Ga2NAs (P3m1, #156) (+1% biaxial strain in the (11-20) plane) was studied in HSE, where its computed electronic band gap equals 0.0 eV. AuZn (Pmma) was studied in WC, where its computed electronic band gap equals 0.0 eV. In experiments on AuZn (CsCl type, Pm-3m), the band gap is 0 eV (a metal, no gap). YLaRbKTeS3 (Pm, #6) was studied in HISS, where its computed electronic band gap equals 2.9 eV. Within PBEsol+D3(BJ), CH4 (I-43m) (at 2 GPa) is found to have a computed electronic band gap of 8.1 eV. CdZn2S3 (I-4m2) (+1.5% biaxial strain in the (001) plane) was studied in AM05+U, where its computed electronic band gap equals 1.8 eV. PbZnAg2Te4 (I-42m, #121) (at 3 GPa) was studied in TM, where its computed electronic band gap equals 0.0 eV. Within HSE, CdHgMg4S6 (P3m1) is found to have a computed electronic band gap of 2.1 eV. Within GGA-PBEsol, Al2CuRu (P63mc, #186) is found to have a computed electronic band gap of 0.0 eV. Within HSE, wurtzite cadmium selenide (P63mc, #186) (-0.5% biaxial strain in the (10-10) plane) is found to have a computed electronic band gap of 1.6 eV. When unstrained CdSe (hexagonal, P63mc) is measured, the band gap is 1.74 eV. Mg2BaS3 (Immm, #71) was studied in DD-RSH-CAM, where its computed electronic band gap equals 3.6 eV. Within HSE06+D3, carbon subsulfide (Cmce, #64) (at 2 GPa) is found to have a computed electronic band gap of 2.2 eV. Within GLLB-SC, MgRbSbI6 (P312, #149) (at 6 GPa) is found to have a computed electronic band gap of 3.4 eV. Within DD-r²SCANH, BaLi2Te2 (I4/mmm, #139) is found to have a computed electronic band gap of 2.4 eV. Within GGA-PBEsol, cadmium cyanamide (R-3m, #166) (+4.5% shear strain between [0001] and [11-20]) is found to have a computed electronic band gap of 2.1 eV. Within GLLB-SC, Zr2N2Se (P63/mmc) (-0.5% biaxial strain in the (0001) plane) is found to have a computed electronic band gap of 1.4 eV. Ca4LiB3N6 (Im-3m, #229) was studied in SCAN, where its computed electronic band gap equals 2.6 eV.